{"compound": "orthorhombic CoIrSi2", "space_group": "Pmn21", "method": "rSCAN", "calculated VBM–CBM gap [eV]": 0.00}
{"compound": "boron arsenide (BAs)", "system": "Al_B in a sheet, substituted fraction x = 1/16", "method": "DFT-PBE", "E_vac − E_CBM [eV]": 4.01}
{"compound": "CoRuCu2Al8", "space_group": "I4/mmm", "method": "TPSS", "remark": "doubtful: it includes the strain energy of another functional's geometry", "formation enthalpy [eV/atom]": -0.19}
{"compound": "orthorhombic Ti2HfCN2", "space_group": "Imm2", "system": "Vac_Hf⁰, 30 atoms per supercell", "method": "DFT-PBE", "electronic density of states near the Fermi level (within about 0.4 eV) [states/eV per atom]": 0.275}